According to HSE06 hybrid DFT, orthorhombic AlCaLaN4Si (space group Pca2_1, No. 29) has an energy of formation of -1.29 eV/atom. According to r2SCAN meta-GGA, hexagonal B4Ga2Ti3 (space group P-6m2, No. 187) has a bulk modulus of 169 GPa. At the r2SCAN meta-GGA level, monoclinic B6HgMg3O13 (space group Cm, No. 8) shows a net moment of 0.00 μB/atom. According to r2SCAN meta-GGA, Sm2Ni2I (space group P63/mmc) has a volume of 24.2 Å³/atom. At the r2SCAN meta-GGA level, BaW6N9 (space group P-62m) shows a surface energy of the lowest termination of the easiest face of 0.39 J/m² and a work function of the lowest termination of the easiest face of 2.47 eV. According to r2SCAN meta-GGA, a (0 2 3) slab of orthorhombic CSiZr3 (space group Cmcm, No. 63) has a surface energy of 2.15 J/m2. According to r2SCAN+rVV10, tetragonal CsLiTe (space group P4/nmm, No. 129) has a calculated band gap of 2.54 eV. According to r2SCAN meta-GGA, EuUS2 (space group P4/nmm) has a density of 7.96 g/cm³, an energy above competing phases of 42 meV/atom, a cohesive energy of 5.45 eV/atom and a states at Fermi level of 0.32 per eV per atom. According to r2SCAN meta-GGA, a neutral Mn-site vacancy (V_Mn) in rhombohedral Al4MnNi3 (space group R-3m, No. 166) (Mn-rich limit) has a defect formation energy of -0.22 eV. At the HSE06 hybrid DFT level, cubic Bi3Ga5O12 (space group Ia-3d, No. 230) shows a calculated least direct gap of 4.59 eV. At the r2SCAN meta-GGA level, a (1 0 1) slab of monoclinic Mg5SSe3Te (space group P2_1, No. 4) shows a surface energy of 0.49 J/m2. According to r2SCAN meta-GGA, CaGe2 (space group P-3m1) has a net moment of 0.00 μB/atom. At the r2SCAN+rVV10 level, orthorhombic GaNi2Sn (space group Pmn2_1, No. 31) shows a net moment of 0.00 μB/atom. According to r2SCAN meta-GGA, Cu7O4 (space group R-3m) (remark: the magnetic order is undecided) has a net moment of 0.08 μB/atom. At the a learned potential, on slabs that it relaxed and DFT didn't level, rhombohedral S24V13 (space group R-3, No. 148) shows a mean surface energy of the equilibrium shape, from slabs that a learned potential relaxed and DFT didn't of 0.58 J/m², a share of the equilibrium shape on its main form of face, from slabs that a learned potential relaxed and DFT didn't of 44 %, a flatness of the equilibrium shape, from slabs that a learned potential relaxed and DFT didn't of 1.38, an elongation of the equilibrium shape, from slabs that a learned potential relaxed and DFT didn't of 1 and a sphericity of the equilibrium shape, from slabs that a learned potential relaxed and DFT didn't of 0.90. At the r2SCAN meta-GGA level, Zr2MoMnGe2 (space group P-4m2) shows a net moment of 0.00 μB/atom.